DFT results

PBEsol gives a (001) slab of YNiGe<sub>2</sub> (space group Cmcm, no. 63) (6.2 Å thick) a calculated energy band gap of 0.00 eV.
HSE06 gives the (100) surface of SrRhPdP2 (space group I-4m2) (8.3 Å film) a calculated energy band gap of 0.00 eV.
LDA predicts that the (11-20) surface of UCuGe (space group P-6m2) (10.2 Å film) has a surface energy σ of 1.89 J m⁻².
HSE06 gives a (100) slab of NiAu<sub>5</sub> (space group C2/m, no. 12) (13.1 Å thick) (remark: doubtful: it includes the strain energy of another functional's geometry) a surface energy σ of 0.97 J m⁻².